Computed values

A surface Si atom (bonded to 3 O, and to N of the adsorbate; 1.4 Å below the adsorbate-free surface's top heavy atom) beside reacted SiH2(NEt2)2 (split into C4H12NSi (on O) and C4H10N (on Si)) on dried a-SiO₂ slab with a free OH coverage of 1.4 nm⁻² and strained Si exposed at the surface (surface coverage 0.69 nm⁻²) was studied in r2SCAN on r2SCAN+rVV10 geometries (remark: one small patch, and a learned potential made the glass; the surface is metastable, as it has a lower form; other products may be lower), where its Bader atomic charge q(Si) in the electronic ground state equals 3.20 e and its Bader atomic charge q(Si) in the core-hole final state, hole charge counted equals 3.38 e.

Within DFT (r2SCAN), the (Si_N–Oᵢ) defect complex in β-N₄Si₃ (charge -3, on the N site with 3 Si at 1.73 to 1.74 Å, atom: Si with 4 Si at 2.22 to 2.48 Å, 1 O at 2.70 Å and 3 N at 2.78 to 2.88 Å, part of the defect) is found to have a ground-state q_Bader(Si) of -0.05 e and a change in Si Bader charge relative to the perfect crystal of -3.13 e.

A surface Si atom (bonded to N and 2 Si, and to O of the adsorbate; 1.8 Å below the adsorbate-free surface's top heavy atom) beside reacted MoO2Cl2 (split into Cl2MoO (on N) and O (on Si)) on Si(100)-(2×1), with one NH2 and one H on each dimer, and every NH2 on the same side of the row (coverage 0.85 per nm²) was studied in r2SCAN on r2SCAN+rVV10 geometries (remark: other products may be lower), where its Bader atomic charge q(Si) in the electronic ground state equals 1.29 e and its Bader atomic charge q(Si) in the core-hole final state, hole charge counted equals 0.66 e.

Within r2SCAN on r2SCAN+rVV10 geometries, a surface Si atom (bonded to 4 Ni and Si, and to I of the adsorbate; level with the adsorbate-free surface's top heavy atom; one of 2 alike) beside reacted SiI4 (split into I2Si (on Ni and Si) and 2 × I (on Ni and Si)) on clean NiSi(010) (Pnma setting, b the shortest axis) (surface coverage 0.89 nm⁻²) (remark: the thin slab distorts; the surface is metastable, as it has a lower form; other products may be lower) is found to have a Bader atomic charge q(Si) in the electronic ground state of 0.55 e, a Bader atomic charge q(Si) in the core-hole final state, hole charge counted of -0.23 e and a range of initial-state Si 2p3/2 core-level shifts among like atoms (max − min) of 0.10 eV.